{"compound": "tetragonal WTi2", "space_group": "I4/mmm, #139", "system": "(001) plane strained biaxially by +1.5%, remaining dimensions unchanged", "method": "GGA-PBEsol", "mean nearest-neighbour distance [angstrom]": 2.711, "shortest W nearest-neighbour distance [angstrom]": 2.711, "longest W–neighbour distance in the first coordination sphere [angstrom]": 2.711}
{"compound": "rhombohedral Li16TaNbP8O", "space_group": "R3, #146", "system": "(0001) plane strained biaxially by +1.5%, remaining dimensions unchanged", "method": "GGA-PBEsol", "mean nearest-neighbour distance [angstrom]": 2.353, "shortest Nb nearest-neighbour distance [angstrom]": 2.360, "longest Nb–neighbour distance in the first coordination sphere [angstrom]": 2.374}
{"compound": "ZrCl", "system": "sheet, +1.6% biaxial strain in its plane", "method": "GGA-PBEsol", "mean nearest-neighbour distance [angstrom]": 2.614, "vertical height h between the lowest and highest atoms [angstrom]": 5.745, "shortest Cl nearest-neighbour distance [angstrom]": 2.614, "longest Cl–neighbour distance in the first coordination sphere [angstrom]": 2.614}
{"compound": "monoclinic Co4GeSi", "space_group": "C2/m, #12", "system": "lattice parameters set to Pt4GeSi values", "method": "GGA-PBEsol", "mean nearest-neighbour distance [angstrom]": 2.432, "average of the 10 shortest interatomic distances from the Co site [angstrom]": 2.727}
{"compound": "trigonal KZnLaH6", "space_group": "P3m1, #156", "system": "strained +4.5% in shear between [0001] and [1-100]", "method": "GGA-PBEsol", "mean nearest-neighbour distance [angstrom]": 1.954, "shortest H nearest-neighbour distance [angstrom]": 1.781, "longest H–neighbour distance in the first coordination sphere [angstrom]": 1.852}
{"compound": "cubic CuAl", "space_group": "Pm-3m, #221", "system": "lattice parameters set to NiAl values", "method": "GGA-PBE", "mean nearest-neighbour distance [angstrom]": 2.506, "average of the 8 shortest interatomic distances from the Cu site [angstrom]": 2.506}
{"compound": "trigonal Al4Te2SeS", "space_group": "P3m1, #156", "system": "lattice parameters set to Ga4Te2SeS values", "method": "PBE+D3(BJ)", "mean nearest-neighbour distance [angstrom]": 2.521, "average of the 4 shortest interatomic distances from the Al site [angstrom]": 2.542}
{"compound": "orthorhombic Ni5AgIn6", "space_group": "Pmmm, #47", "system": "strained +1.5% in shear between [100] and [010]", "method": "GGA-PBE", "mean nearest-neighbour distance [angstrom]": 2.645, "shortest Ni nearest-neighbour distance [angstrom]": 2.601, "longest Ni–neighbour distance in the first coordination sphere [angstrom]": 2.825}
{"compound": "orthorhombic ZrHf2NbN4", "space_group": "Cmmm, #65", "system": "+2.4% [010] uniaxial strain, lateral dimensions fixed", "method": "GGA-PBEsol", "mean nearest-neighbour distance [angstrom]": 2.237, "shortest Hf nearest-neighbour distance [angstrom]": 2.239, "longest Hf–neighbour distance in the first coordination sphere [angstrom]": 2.295}
{"compound": "tetragonal ScSi2TaO8", "space_group": "I-4m2, #119", "system": "(110) plane strained biaxially by +1.5%, remaining dimensions unchanged", "method": "GGA-PBEsol", "mean nearest-neighbour distance [angstrom]": 1.719, "shortest Si nearest-neighbour distance [angstrom]": 1.645, "longest Si–neighbour distance in the first coordination sphere [angstrom]": 1.646}
{"compound": "Ti3VO8", "space_group": "C2/m", "system": "+3% uniaxial strain along [010], other dimensions held", "method": "GGA-PBEsol", "mean nearest-neighbour distance [angstrom]": 1.944, "shortest Ti nearest-neighbour distance [angstrom]": 1.953, "longest Ti–neighbour distance in the first coordination sphere [angstrom]": 1.985}
{"compound": "orthorhombic TiTaNbAl9", "space_group": "Fmm2, #42", "system": "strained +1.5% in shear between [001] and [010]", "method": "r²SCAN", "mean nearest-neighbour distance [angstrom]": 2.697, "shortest Ta nearest-neighbour distance [angstrom]": 2.707, "longest Ta–neighbour distance in the first coordination sphere [angstrom]": 2.891}